DFT results

r²SCAN, of the electrons alone, at long wavelengths run on CaSn2S3 in P-3m1 finished: refr. index = 3.240, birefringence δ = 0.297
r²SCAN, of the electrons alone, at long wavelengths run on ZrSn2O6 in Pnnm finished: refr. index = 2.061, birefringence δ = 0.117
r²SCAN, of the electrons alone, at long wavelengths run on AgBiP2S6 in P21 finished: refr. index = 2.729, birefringence δ = 0.177
r²SCAN, of the electrons alone, at long wavelengths run on Li2PbSnS4 in I-42m finished: refr. index = 2.600, birefringence δ = 0.076
r²SCAN, of the electrons alone, at long wavelengths run on NiThS2 in P3m1 finished: refr. index = 3.740, birefringence δ = 0.169
r²SCAN, of the electrons alone, at long wavelengths run on KLi2NbS4 in I-42m finished: refr. index = 2.088, birefringence δ = 0.055
r²SCAN, of the electrons alone, at long wavelengths run on BeCN2 in Cmc21 finished: refr. index = 2.249, birefringence δ = 0.756
r²SCAN, of the electrons alone, at long wavelengths run on KY(CO3)2 in P312 finished: refr. index = 1.589, birefringence δ = 0.171
r²SCAN, of the electrons alone, at long wavelengths run on ZrTiS4 in P2/m finished: refr. index = 3.196, birefringence δ = 1.290
r²SCAN, of the electrons alone, at long wavelengths run on SrCdSbH in P3m1 finished: refr. index = 3.115, birefringence δ = 0.434
r²SCAN, of the electrons alone run on olivine-type Mg2SiS4 in Pnma finished: refr. index = 2.148, birefringence δ = 0.095
r²SCAN, of the electrons alone, at long wavelengths run on Tl2TiF6 in P-3m1 finished: refr. index = 1.764, birefringence δ = 0.051
r²SCAN, of the electrons alone, at long wavelengths run on low-cristobalite AlPO4 finished: refr. index = 1.466, birefringence δ = 0.003; vs measured: AlPO4 (berlinite): refractive index 1.529 (at 589 nm, single tabulated index)
r²SCAN, of the electrons alone run on ordered AgBr0.5Cl0.5 in P4/mmm finished: refr. index = 2.206, birefringence δ = 0.002
HSE06+D3, of the electrons alone, at long wavelengths run on Ta3O7F in Cmm2 finished: refr. index = 2.145, birefringence δ = 0.331
r²SCAN, of the electrons alone, at long wavelengths run on BaO4H2 in Pccn finished: refr. index = 1.690, birefringence δ = 0.059